Computed values

r²SCAN run on Co₅Rh₁₆Ge₇ [P4/mmm, tetragonal] finished: K_0 = 208 GPa
r²SCAN run on VPt₈ [I4/mmm, tetragonal] finished: K_0 = 267 GPa
r2SCAN+rVV10 run on CuNbF₈ [P2₁, monoclinic] finished: K_0 = 29 GPa
r²SCAN run on Ga₄As₂O₉ [Pmc2₁, orthorhombic] finished: K_0 = 118 GPa